DFT results

- W(110) (clean surface), reaction Hf(NMe2)4 → Hf(NMe2)3* + NMe2* (Hf(NMe2)4 = tetrakis(dimethylamido)hafnium) at a full inhibitor layer of (diethylamino)trimethylsilane (bound by SiMe3(NEt2) → SiC7H18N* + ½ H2; 2.0 per nm²), 1.48 nm² supercell: r²SCAN+rVV10 (remark: an unconfirmed saddle; other bonds change too; the inhibitors move aside, over an unknown barrier) d(Hf–N) of the reacting pair at the TS 3.17 Å, d(N–W) of the reacting pair at the TS 2.19 Å